According to PBE+D3(BJ), P_S (site 3 of 3) in Sn₂S₃Se in P3m1 (sublattice concentration 1/12) (remark: doubtful: the moment doesn't fit the electron count, so bands are partly filled on this k-mesh) has a net spin magnetic moment per cell of 0.866 μB and a largest local magnetic moment (spin contribution) of 0.103 μB.
According to DFT-PBE, In substituting for Al (site 4 of 5) in GaAl5As6 in P3m1 (1 in 15) has a theoretical largest eigenvalue gap in the neighborhood of the Fermi level of 1.076 eV and a theoretical gap between the highest occupied and lowest unoccupied levels of 1.076 eV.